compound; symmetry; system; method; remark; result
CuMnTe2; P-4m2, tetragonal; -; MS-B86bl; doubtful: it includes the strain energy of another functional's geometry; enthalpy of formation -0.18 eV atom⁻¹
(0001) Pd2SnSe3 surface; P-3m1, trigonal; 10.0-Å-thick slab; HSE06; -; DOS within ~0.2 eV of E_F 0.505 states/eV per atom
(101) FeZn surface; P4/mmm, tetragonal; 10.5-Å-thick slab; PBEsol; -; "mean nearest-neighbour (NN) spacing 2.469 angstrom; distance between the top and bottom atomic planes of the slab 8.681 angstrom; minimum interatomic distance 2.384 angstrom"
MnSn4Te5; I4, tetragonal; neutral Te vacancy (next to 1 Mn and 5 Sn), supercell size: 30 atoms; PBEsol; "not the ground state; doubtful: the moment doesn't fit the electron count, so bands are partly filled on this k-mesh"; calculated electronic gap between occupied and empty levels 0.000 eV